Calculated properties

## interstitial Ga near the interface of amorphous SiO2 on amorphous InGaZnO4 (model 2), 0.5 Å into the amorphous InGaZnO4 from interface 2, bonded to 5 O at charge +3, bonded to 1 In + 3 O at charge +1
HISS results
remark: one site in one model; one charge is only metastable; the glass itself may hold the carrier; includes a wider rearrangement of the stack; the defect moves or rebonds away from this site; not converged with the cell's size; its depth differs with its charge; the same calculation in HSE06 missed its lab check
+3/+2 CTL referenced to the VBM of amorphous InGaZnO4: 4.52 eV

## Si0.5Ge0.5(100)-(2×1) slab whose dimer atoms each carry one H, O atom (in C4H10AlO; bonded to C and Al) of the adsorbed product of the step Si-H* + AlMe2(OiPr) → Si-AlMe(OiPr)* + CH4, θ = 0.82 nm⁻²
HSE06 ΔSCF on r²SCAN+rVV10 geometries results
remark: its lab check passed, but had no case like this; one random arrangement of the alloy; the product may have lower forms
binding energy Eb of the oxygen 1s level with respect to the vacuum level of the surface without adsorbates (calibrated to one measured line): 535.68 eV

## bilayer of boron phosphide on MoSSe (S-Mo-Se from the bottom) sliding from AbA Bc to AbA Ca stacking, stacking sequence read from the bottom up, capital letters denote anions, lattice-matched by strain
optB86b-vdW results
remark: not checked against measurements
unit-cell parameter: 3.218 angstrom

## cubic Y2O3 (space group Ia-3), F on O's site, net spin 1 μB at charge 0 and 0 μB at charge -1, in a metastable form at charge 0
r2SCAN results
remark: it has rearranged away from the named sites; such barriers missed their lab check, and real ones can be far lower
classical activation energy for electron capture at charge 0, from the CC diagram: 0.00 eV
activation barrier for capture of an electron at charge 0, Marcus model: 0.00 eV

## reaction Ru(C6H6)(chd)* → Ru(cyclo[CH2CHCHCHCHCH])(C6H6)* + H* on Ru(10-15) precovered with 5.9 CO per nm², 1.69 nm² cell, chd: 1,3-cyclohexadiene
RPBE//rev-vdW-DF2 results
remark: an adsorbate's ring lies on the surface, and has nearly left its metal
intrinsic activation energy of the surface step, from the adsorbed reactant: 0.98 eV

## orthorhombic (Pca2_1) HfO2(001) ferroelectric capacitor with W(110) electrodes at zero bias, monodomain film of 8 cation layers, body-centered cubic tungsten strained to match it, abrupt interfaces, cubic fluorite as the nonpolar reference
PBEsol with a finer k-mesh on r²SCAN+rVV10 geometries results
remark: the same calculation in r2SCAN+rVV10 missed its lab check; includes any change in the interface's bonding
change in electron Schottky barrier height on polarization reversal (P away from minus toward the electrode): -0.46 eV

## single Ag adatom on monolayer h-BN under 1.5% of biaxial tension
HSE06+D3(BJ)//r²SCAN+rVV10 results
remark: the same calculation in r2SCAN+rVV10 missed its lab check on metal adatoms
energy of adsorption from the free atom (negative for stable adsorption): -0.231 eV

## copper at a Σ3 (112)[1-10] symmetrical tilt grain boundary in face-centered cubic rhodium, with 1.41 solute atoms per square nanometre
r2SCAN results
remark: this method missed its lab check
segregation energy at the most stable site, relative to the most stable site in bulk Rh (negative = bound): -0.15 eV

## orthorhombic Hf0.5Zr0.5O2(100) on amorphous SiO2, O vacancy with added Cl (charge +1; 0.1 Å into the amorphous SiO2 from the interface; nearest its centre are Cl at 0.0 Å, Hf at 2.5 Å and Zr at 2.5 Å) in a stack
PBEsol on HSE06 geometries results
remark: atoms' shifts narrowly missed their lab check; one small model of the interface; the alloy is an ordered stand-in
initial-state contribution to the defect-induced Hf 4f binding-energy shift of an atom 2.5 Å from the defect's center: 0.04 eV
initial-state contribution to the defect-induced Zr 3d binding-energy shift of an atom 2.5 Å from the defect's center: 0.09 eV
initial-state contribution to the defect-induced O 1s binding-energy shift of an atom 2.6 Å from the defect's center: 0.16 eV
initial-state contribution to the defect-induced O 1s binding-energy shift of an atom 2.7 Å from the defect's center: 0.16 eV
initial-state contribution to the defect-induced O 1s binding-energy shift of an atom 2.8 Å from the defect's center: -0.13 eV
initial-state contribution to the defect-induced Si 2p binding-energy shift of an atom 2.9 Å from the defect's center: 0.45 eV

## Ge dangling bond with mixed back-bonding (two Si, one Ge) near SiO2-covered relaxed Si0.5Ge0.5(001), 1.4 Å into the Si0.5Ge0.5 from interface 1, total charge +1, reaction: Ge-H + H on an anion → bare Ge + H2
HSE06 results
remark: one path at one site in one model; this method missed its lab check
reverse barrier: 0.39 eV

## amorphous oxide with a metal composition of In:Ga:Zn = 2:1:2, In atom (bonded to 6 O; 3.70 Å from the defect) at an O vacancy with one H 2.1 Å away (charge -1; as H on metal; the missing O was bonded to 3 In and 1 Zn; the metals nearest to the vacant site are Zn at 1.7 Å, In at 1.7 Å, In at 2.1 Å, In at 2.6 Å and Zn at 3.6 Å)
r2SCAN results
remark: not checked against measurements; a learned potential made the glass; it may ionize in a larger cell; metals trap two of the electrons, and in HSE06 such forms are almost never as stable as charge +1; without the cell's charged background, about 0.2 eV higher per unit of positive charge; with the core hole its sign may differ
initial-state ΔBE(In 1s) vs. the In mean in the defect-free film: 0.29 eV
In 1s BE shift (initial state only, same atom, defective minus pristine): -0.14 eV

## AlN, pair made of a C dopant on a N site and a C dopant on a N site, charge 0, atom: C with 4 Al at 1.93 to 2.00 Å, part of the defect
r²SCAN ΔSCF results
remark: such values missed their lab check; less sure, as charge may have moved towards the hole
ΔEB(C 1s) relative to C_N (q = -1): 2.22 eV
core-hole screening contribution to the C 1s binding-energy shift with respect to substitutional C_N with charge -1: -0.69 eV

## monoclinic ZrO2, Se dopant on an O site, 3-fold Zr-coordinated O site, mean distance 2.09 Å, total magnetic moment 1 μB for q = +1 and 0 μB for q = 0
DD-r²SCAN results
remark: it has rearranged away from the named sites; one charge is never the lowest (negative U); the host also self-traps holes; such values missed their lab check
vertical emission energy for recombination of a valence band hole with the defect in charge state 0: 1.33 eV
vertical absorption energy for exciting a valence band electron to the defect at charge +1: 3.60 eV

## cubic BN (F-43m) with Ge on 3.12% of the B sites (2.7×10²¹ cm⁻³), periodic array of neutral dopants, at the undoped r2SCAN lattice, no spin-orbit coupling
LAK on r²SCAN geometries results
remark: the same calculation in HSE06 missed its lab check
calculated Eg(charged) − Eg(neutral) for the undoped host with as many extra electrons in jellium: -0.047 eV
electron optical effective mass (undoped host, same electron concentration, jellium background): 0.448 m_0
unscreened ωp of the jellium-compensated pristine host at equal electron concentration: 2.86 eV

## hydroxylated bixbyite In2O3(111) substrate with 3.4 × 10¹⁴ bridging OH groups/cm², Hf atom (in C12H33HfN4; bonded to 4 N, and to O of the surface) of reacted Hf(NEtMe)4 (turned into C12H33HfN4 (with H from the slab, on O)), θ = 0.56 nm⁻²
r²SCAN ΔSCF on r²SCAN+rVV10 geometries results
remark: its lab check passed, but had no case like this; its calibration, in a metal, may not carry over; other products may be lower; less sure for a transition metal in a compound
binding energy Eb of the hafnium 4f7/2 level with respect to the vacuum level of the surface without adsorbates (calibrated to one measured line): 20.38 eV

## indium gallium oxide (amorphous, 1 In per 1 Ga), O atom (bonded to 2 In and 1 Ga; 3.40 Å from the defect) at interstitial H (charge -1; as H on metal; nearest metals Ga at 1.5 Å, In at 2.3 Å, Ga at 3.2 Å, In at 3.3 Å and Ga at 3.3 Å)
r2SCAN results
remark: not checked against measurements; a learned potential made the glass; usually not the lowest form at this charge; without the cell's charged background, about 0.2 eV higher per unit of positive charge; with the core hole its sign may differ
initial-state ΔBE(O 1s) vs. the O mean in the defect-free film: -0.41 eV
O 1s BE shift (initial state only, same atom, defective minus pristine): -0.08 eV

## single Zn adatom on α-quartz SiO2(0001) with 9.7 geminal silanols per nm²
PBEsol results
remark: the same calculation in r2SCAN+rVV10 missed its lab check on barriers; the adatom is only metastable, as it can react with the surface; the search for paths was incomplete; a saddle lies slightly off the traced path
activation energy for adatom hopping along the easiest direction: 0.023 eV

## amorphous oxide with a metal composition of In:Ga:Zn = 1:2:1, Ga atom (neighbours O at 1.81, 1.83, 1.83 and 1.89 Å; nearest metal Ga at 3.04 Å), defect-free quenched configuration #6
r²SCAN ΔSCF results
remark: not checked against measurements; a learned potential made the glass
Ga 2p core-level binding energy shift relative to the Ga average in the defect-free film: 0.20 eV

## the reaction HCl* → Cl* + H* on Si-terminated TaSi2(10-12) precovered with 9.2 Cl per nm², 1.53 nm² cell
harmonic transition-state theory on optB88-vdW//rev-vdW-DF2 results
remark: the same calculation in rev-vdW-DF2 missed its lab check on clean surfaces' barriers; the layer has a lower arrangement that the search missed; the surface itself rearranges; the layer rearranges into a higher form than its reference, and a lower one may exist; may include a further rebuilding of the surface; the layer is metastable
log10(sr) at 300 °C, with sr the reactive sticking coefficient without blocking by the layer: -12.4

## reaction of CrO2Cl2 with N2H4 to form CrO2(NH2NH)Cl and HCl in the gas phase
r²SCAN-D4//ωB97X-D3(BJ) results
remark: the same calculation in ωB97M-V missed its lab check on activation energies
ΔH‡ (298 K, singlet path, vs. separated reactants): 5.3 kJ mol⁻¹

## a-HfO2/a-InGaZn4O7 stack, In atom (bonded to 1 H at 1.80 Å and 4 O at 2.11 to 2.17 Å; bonded to the added H; 1.8 Å into the amorphous InGaZn4O7 from the interface) at an O vacancy with added 2 H (charge +2; 1.4 Å into the amorphous InGaZn4O7 from the interface) in a stack
HSE06 results
remark: one small model of the interface; includes a wider rearrangement of the stack; atoms move off their sites
ground-state intrinsic atomic orbital charge q_IAO of In: 0.85 e

## amorphous oxide with a metal composition of In:Ga:Zn = 1:3:6, O atom (bonded to 2 Ga and 2 Zn at 1.87 to 2.05 Å), defect-free quenched configuration #7
HSE06 on r²SCAN geometries results
remark: such values missed their lab check; a learned potential made the glass; the sign means little, as η is near 1
C_Q(¹⁷O): -3.53 MHz

## amorphous oxide with a metal composition of In:Ga:Zn = 2:1:3, Zn atom (bonded to 3 O and 1 H; to 4 O without the defect; 1.79 Å from the defect) at an O vacancy holding one H (charge -1; as H on metal; the missing O was bonded to 1 In and 2 Zn; nearest metals Zn at 1.2 Å, In at 1.8 Å, Zn at 2.0 Å, Zn at 3.2 Å and Zn at 3.3 Å)
LAK on r²SCAN geometries results
remark: such values missed their lab check; a learned potential made the glass; it may ionize in a larger cell; metals trap two of the electrons, and in HSE06 such forms are almost never as stable as charge +1
⁶⁷Zn NMR quadrupolar coupling parameter C_Q: -19.0 MHz

## Ni at the Σ9 (111)/(-1-15)[1-10] asymmetric tilt grain boundary in fcc Cu, 1.0 solute atoms per nm²
PBEsol results
remark: the same calculation in r2SCAN missed its lab check; a lower structure may exist; the solute's site lies off the boundary plane
segregation energy at the most stable site, relative to the most stable site in bulk Cu (negative = bound): 0.00 eV

## elementary step Al(C2H5)F* + * → Al(C2H5)* + F* on NiAl(100) with Al termination
rev-vdW-DF2 results
d(Al–F) at the transition state for the bond being cleaved: 2.94 angstrom
modulus of the imaginary harmonic frequency of the transition structure on a rigid slab: 74 1/cm
ZPE difference between transition state and initial state: -0.01 eV

## Ge4SeS3 (space group P-1, triclinic), Bi dopant on a Se site, ordered alloy, elemental reference states for all atomic chemical potentials
HSE06 results
remark: not checked against measurements
energy of defect formation with the Fermi level at the gap centre: 1.91 eV
most stable charge state with the Fermi level at midgap: -1 e
formation energy in the +1 charge state with the Fermi level at the valence band maximum: 1.84 eV
formation energy in the 0 charge state with the Fermi level at the valence band maximum: 2.17 eV
formation energy in the -1 charge state with the Fermi level at the valence band maximum: 2.72 eV

## SiHCl3 adsorbed on the Cp-precovered, Co/Si-terminated CoSi(100) surface (1.9 Cp/nm²), simulation cell of 1.56 nm² in the surface plane
r²SCAN+rVV10//rev-vdW-DF2 results
remark: the same calculation in rev-vdW-DF2 missed its lab check on clean surfaces; a pose with a barely broken bond is lower; an adsorbed state may be short-lived; it may split as it lands; the slab's lower magnetic state isn't used; the clean surface's cell may differ in width; it binds differently on the clean surface
change in adsorption energy relative to the clean surface (positive = weaker binding): 0.50 eV

## β-Si3N4(0001) with 6.0 Si-H and 6.0 NH per nm², O atom (in HO2; bonded to H and O; donating an H bond to N) of reacted O2 (turned into HO2 (with H from the slab, on Si)), θ = 0.67 nm⁻²
r²SCAN on r²SCAN+rVV10 geometries results
remark: other products may be lower
initial-state Bader charge of O (no core hole): -0.62 e

## CuPd (space group Pm-3m, cubic), decohesion between adjacent (100) planes, cleaved between atomic layers 1.49 Å apart, one surface Cu-terminated and the other Pd-terminated
r2SCAN results
bonds cut per unit area of the cleavage plane: 67.6 per nm²
longitudinal modulus along the plane normal: 199 GPa

## wurtzite ZnO (space group P63mc), P on O's site, net spin 1 μB at charge +6 and 0 μB at charge +5
DD-r²SCAN results
remark: it has rearranged away from the named sites; the same atoms are lower as another defect; an unsure charge correction; from an extrapolated curve; such barriers missed their lab check, and real ones can be far lower
classical activation energy for electron capture at charge +6, from the CC diagram: 2.16 eV

## wurtzite GaN (space group P63mc), B on Ga's site next to Li on Ga's site, net spin 1 μB at charge -1 and 0 μB at charge -2
DD-r²SCAN results
remark: such values missed their lab check
full width at half maximum of the emission band at 0 K for electron capture at charge -1: 0.50 eV
PL FWHM (0 K, hole capture, initial charge -2): 0.41 eV

## α-quartz GeO2 (space group P3121, trigonal), pair made of a N dopant on an O site and a N dopant on an O site, charge +1, C1 symmetry, local vibrational mode: the 4th highest of 5, in a phonon gap
r2SCAN results
remark: its lab check passed, but had no case like this
harmonic isotopic shift on replacing both ¹⁴N atoms of the defect with ¹⁵N: -9.0 1/cm
harmonic isotopic shift on replacing a nearby ¹⁶O with ¹⁸O: -3.9 1/cm